DFT results

hexagonal AcZn3N3 (space group P6_3/m) | DFT (r2SCAN) | electrons per atom (filled shells, Zn 3d): 9.9 | band centre from the valence band top (filled shells, Zn 3d): -6.64 eV | electrons per atom (filled shells, Ac 6d): 1.5 | band centre from the valence band top (filled shells, Ac 6d): -3.53 eV | electrons per atom (filled shells, Ac 5f): 0.5 | band centre from the valence band top (filled shells, Ac 5f): -2.79 eV